First-principles data

TiN (100), bare, reaction CH3S* → CH3* + S* at a full inhibitor layer of methanethiol (bound by MeSH → CH3S* + ½ H2; 6.2 per nm²), 1.78 nm² cell
functional: r2SCAN+rVV10
dTS(S–C) of the bond cleaved in the reaction: 2.32 Å
lower bound on ν_imag of the transition state: 464 1/cm
zero-point energy correction to the activation energy: -0.09 eV